DFT results

(01-12) rhombohedral Y-Co compound YCo₃ surface (R-3m, no. 166), terminated by 3 Co, with Y beneath
functional: r2SCAN meta-GGA
Co magnetic moment (topmost sites, within atomic spheres): 1.83 μ_B
Y magnetic moment (topmost sites, within atomic spheres): 0.30 μ_B

(100) tetragonal Co₉Si₄B₂ surface (I-42m, no. 121), terminated by 2 Co, with 2 Si beneath
functional: r2SCAN meta-GGA
Co magnetic moment (topmost sites, within atomic spheres): 1.48 μ_B